Simulation summary

GaAl3 (space group Pm-3m), (211) surface / r²SCAN / work function φ 4.26 eV
Li$_{2}$ZnGe (110) (space group F-43m, No. 216) / r2SCAN+rVV10 / work function φ 2.79 eV
GaHf$_{4}$N$_{3}$ (10-10) (space group P6$_{3}$/mmc, No. 194) / r²SCAN / work function φ 3.05 eV
Zr2SnC MAX phase (space group P63/mmc), (10-10) surface / r²SCAN / work function φ 3.74 eV
ZrNiAs (space group Pnma), (013) surface, no spin / r²SCAN / work function φ 3.81 eV
Sc$_{6}$SbSe$_{5}$ (131) (space group C2/m, No. 12) / r²SCAN / work function φ 3.03 eV
LaYO$_{2}$ (10-11) (space group R-3m, No. 166) / r²SCAN / work function φ 2.84 eV
Ca$_{4}$Mg$_{3}$ (14-50) (space group R-3, No. 148) / r²SCAN / work function φ 3.17 eV
Fe$_{4}$Ir$_{3}$ (11-2) (space group C2/m, No. 12) / r²SCAN / work function φ 4.95 eV
YPdAg$_{2}$ (110) (space group I4/mmm, No. 139) / r²SCAN / work function φ 4.00 eV
Sc$_{5}$AsS$_{4}$ (105) (space group Immm, No. 71) / r²SCAN / work function φ 2.90 eV
CeRh$_{2}$Au (331) (space group Fm-3m, No. 225) / r²SCAN / work function φ 3.41 eV
Pd$_{3}$Bi$_{2}$As (110) (space group Cmc2$_{1}$, No. 36) / r²SCAN / work function φ 4.19 eV
Nb$_{4}$AlC$_{2}$ (023) (space group Cmcm, No. 63) / r²SCAN / work function φ 3.72 eV
FeGa$_{2}$O$_{4}$ (001) (space group Imma, No. 74) / r²SCAN / work function φ 5.68 eV
Fe8Co (space group I4/mmm), (110) surface / r²SCAN / work function φ 4.87 eV
NdCoSi$_{2}$ (110) (space group Cmcm, No. 63), without spin polarization / r²SCAN / work function φ 3.06 eV
Ni$_{8}$GaAs$_{2}$ (110) (space group Immm, No. 71), without spin polarization / GGA-PBEsol / work function φ 4.56 eV
fluorite-type CoSi2 (space group Fm-3m), (111) surface, no spin / r2SCAN+rVV10 / work function φ 5.29 eV [experiment: CoSi2 (Fm-3m): work function 4.4 eV]
Ti$_{6}$ZnSb (111) (space group Pm-3, No. 200) / r²SCAN / work function φ 3.62 eV
KCd$_{4}$As$_{3}$ (0001) (space group R-3m, No. 166) / r²SCAN / work function φ 1.52 eV
Pd$_{4}$Au (231) (space group I4/m, No. 87) / r²SCAN / work function φ 5.11 eV
Hf$_{5}$Al$_{3}$C (11-22) (space group P6$_{3}$/mcm, No. 193) / r²SCAN / work function φ 3.79 eV
Sm2Rh3Ge (space group R-3m), (10-11) surface / r²SCAN / work function φ 3.07 eV
TaCo$_{2}$Al$_{5}$ (116) (space group I4/mmm, No. 139), without spin polarization / r²SCAN / work function φ 4.40 eV
BaTi$_{2}$As$_{2}$O (001) (space group P4/mmm, No. 123) / r²SCAN / work function φ 1.15 eV
Li2SrMg10 (space group Fmmm), (110) surface / r²SCAN / work function φ 3.34 eV
ordered Hf$_{0.5}$Ti$_{2.5}$C$_{2}$ (11-2) (space group C2/m, No. 12) / r²SCAN / work function φ 3.77 eV
La$_{2}$Pd$_{3}$Ag$_{4}$ (001) (space group Cmcm, No. 63) / r²SCAN / work function φ 4.18 eV
Nd$_{3}$ZnO (001) (space group Cmcm, No. 63) / r2SCAN+rVV10 / work function φ 2.71 eV
TaTe5 (space group Cmcm), (021) surface / r²SCAN / work function φ 4.46 eV
ScWB$_{4}$ (103) (space group Immm, No. 71) / r²SCAN / work function φ 3.88 eV